DFT results

PBEsol predicts that rock-salt RbF (Fm-3m) (remark: doubtful) has a directionally averaged hole effective mass (harmonic mean) of 2.733 m_e. r2SCAN predicts that MgCdZnO3 (Cm) has a directionally averaged hole effective mass (harmonic mean) of 0.806 m_e. r2SCAN predicts that KNaBiNbO6 (F-43m) (remark: doubtful) has a directionally averaged hole effective mass (harmonic mean) of 1.489 m_e. rev-vdW-DF2 predicts that W2Se3Te (C2/m) has a directionally averaged hole effective mass (harmonic mean) of 1.056 m_e. r2SCAN gives a nanosheet of WTeS (C2/m) (thickness of 2 layers) a directionally averaged hole effective mass (harmonic mean) of 1.077 m_e. r2SCAN predicts that Ca3ZnO4 (P-43m) (remark: doubtful) has a directionally averaged hole effective mass (harmonic mean) of 7.193 m_e. LDA predicts that CdZn4S5 (I-4m2) has a directionally averaged hole effective mass (harmonic mean) of 0.342 m_e. r2SCAN gives SrCaPCl (P4/mmm) a directionally averaged hole effective mass (harmonic mean) of 0.238 m_e. PBEsol predicts that Al6Sb2PAs3 (Cm) has a directionally averaged hole effective mass (harmonic mean) of 0.233 m_e. r2SCAN gives B2NP (R3m) a directionally averaged hole effective mass (harmonic mean) of 0.282 m_e. PBE+D3 predicts that Sb2Te3 (Pnma) has a directionally averaged hole effective mass (harmonic mean) of 0.948 m_e. Experiment gives Sb2Te3 (trigonal, R-3m) a hole mass of 0.34 m_e (density-of-states). PBE gives Cs2HfS3 (P21/m) a directionally averaged hole effective mass (harmonic mean) of 0.968 m_e. PBE+D3(BJ) gives a nanosheet of MoW2S6 (Cm) (thickness of 2 layers) a directionally averaged hole effective mass (harmonic mean) of 1.055 m_e. PW91 predicts that Al4SbPAs2 (Pm) has a directionally averaged hole effective mass (harmonic mean) of 0.263 m_e. r2SCAN gives Ga2AlPAs2 (I-4m2) a directionally averaged hole effective mass (harmonic mean) of 0.208 m_e. PBEsol gives InGa3N4 (Cm) a directionally averaged hole effective mass (harmonic mean) of 0.339 m_e. PBE predicts that ZnInGaTe4 (I-4) has a directionally averaged hole effective mass (harmonic mean) of 0.210 m_e. revPBE predicts that SnPbGe6Te8 (Cm) has a directionally averaged hole effective mass (harmonic mean) of 0.247 m_e. r2SCAN+D3(BJ) gives Sn2SSe3 (P21/m) a directionally averaged hole effective mass (harmonic mean) of 0.449 m_e. LDA predicts that a sheet of alpha-SnSe (Pnma) (3 layers) (remark: doubtful) has a directionally averaged hole effective mass (harmonic mean) of 0.209 m_e. r2SCAN predicts that ZnCdSn2O6 (R3) has a directionally averaged hole effective mass (harmonic mean) of 2.705 m_e, a modulus of rigidity (Hill average) of 48.43 GPa, an aggregate Young's modulus Y (VRH) of 131.6 GPa, a maximum phonon frequency at Γ (simulation cell) of 629.4 cm-1, a ΔH_mix relative to CdSnO3 (R-3) and ZnSnO3 (R-3) of 9.557 meV per atom and a Poisson's ratio ν_H in the Hill approximation of 0.358. PBE predicts that Lu2TaNbO8 (P2) has a directionally averaged hole effective mass (harmonic mean) of 1.968 m_e. r2SCAN+rVV10 predicts that Al2B4PN5 (C222) has a directionally averaged hole effective mass (harmonic mean) of 0.671 m_e. PBEsol gives Zr4Co4Bi3Sb (P-43m) a directionally averaged hole effective mass (harmonic mean) of 1.194 m_e, a maximum phonon frequency at Γ (simulation cell) of 251.5 cm-1 and a ΔH_mix relative to ZrCoBi (F-43m) and ZrCoSb (F-43m) of 2.137 meV per atom.